Calculated properties

formula	system	method	remark	result
dehydrated amorphous SiO2 with strained, exposed Si sites and 1.4 free OH/nm²	Ru atom (bonded to H and 10 C) of intact adsorbed (benzene)(1,3-cyclohexadiene)ruthenium, adsorption density 0.69 nm⁻²	PBEsol ΔSCF on r2SCAN+rVV10 geometries	not checked against measurements; one small patch, and a learned potential made the glass; the surface is metastable, as it has a lower form; less sure for a transition metal in a compound	core-level Ru 3d5/2 binding-energy shift (relative to Ru bonded to 10 C in gaseous Ru(C6H6)(chd)) 2.31 eV
F/Si(100)-(2×1) (1 ML, one F per dimer atom)	Ru atom (in O2Ru; bonded to 2 O, and to 2 Si of the surface) of reacted RuO4 (split into O2Ru (on Si) and 2 × O (on Si)), adsorption density 0.85 nm⁻²	HSE06 ΔSCF on r2SCAN+rVV10 geometries	not checked against measurements; other products may be lower; less sure, as electrons probably drifted into a level that the hole pulls down; less sure for a transition metal in a compound	core-level Ru 3d5/2 binding-energy shift (relative to Ru bonded to 4 O in gaseous RuO4) -7.54 eV
amorphous HfO2 with a surface fluorine density of 6.7 nm⁻²	Ru atom (bonded to 10 C, and to Hf of the surface) of intact adsorbed RuCp2, adsorption density 0.84 nm⁻²	r2SCAN ΔSCF on r2SCAN+rVV10 geometries	not checked against measurements; one small patch, and a learned potential made the glass; the surface is metastable, as it has a lower form; less sure for a transition metal in a compound	core-level Ru 3d5/2 binding-energy shift (relative to Ru bonded to 10 C in gaseous RuCp2) 0.53 eV; initial-state part of the Ru 3d5/2 shift (relative to Ru bonded to 10 C in gaseous RuCp2) 1.59 eV; final-state (screening) part of the Ru 3d5/2 shift (relative to Ru bonded to 10 C in gaseous RuCp2) -1.06 eV
(2×2)-O_fcc/Pt(111) at θ_O = 0.25	Ru atom (in C9H9O3Ru; bonded to 7 C, and to Pt of the surface) of the adsorbed product of the step Ru(dmbd)(CO)3 → C9H9O3Ru* + H* (Ru(dmbd)(CO)3 dissociates at a C-H bond of one of the diene's methyls; dmbd = 2,3-dimethylbutadiene), adsorption density 0.94 nm⁻²	r2SCAN ΔSCF on r2SCAN+rVV10 geometries	not checked against measurements; the program warned about the relaxation's electronic state; the product may have lower forms; less sure for a transition metal in a compound	core-level Ru 3d5/2 binding-energy shift (relative to Ru bonded to 7 C in gaseous Ru(dmbd)(CO)3, after adding the adsorbate-free surface's work function) -1.02 eV; initial-state part of the Ru 3d5/2 shift (relative to Ru bonded to 7 C in gaseous Ru(dmbd)(CO)3, after adding the adsorbate-free surface's work function) 1.29 eV; final-state (screening) part of the Ru 3d5/2 shift (relative to Ru bonded to 7 C in gaseous Ru(dmbd)(CO)3, after adding the adsorbate-free surface's work function) -2.31 eV
pristine tungsten (110) substrate	Ru atom (bonded to 5 C, and to 2 W of the surface) of intact adsorbed tricarbonyl(1,3-cyclohexadiene)ruthenium, adsorption density 0.88 nm⁻²	RPBE ΔSCF on r2SCAN+rVV10 geometries	not checked against measurements; partly dissociated, with a bond stretched by over 18%; less sure for a transition metal in a compound	core-level Ru 3d5/2 binding-energy shift (relative to Ru bonded to 7 C in gaseous Ru(chd)(CO)3, after adding the adsorbate-free surface's work function) -2.35 eV
clean (100)-oriented TiN surface	Ru atom (bonded to 8 C) of intact adsorbed RuCpEt(CO)2, adsorption density 0.86 nm⁻²	RPBE ΔSCF on r2SCAN+rVV10 geometries	not checked against measurements; less sure for a transition metal in a compound	core-level Ru 3d5/2 binding-energy shift (relative to Ru bonded to 8 C in gaseous RuCpEt(CO)2, after adding the adsorbate-free surface's work function) -3.40 eV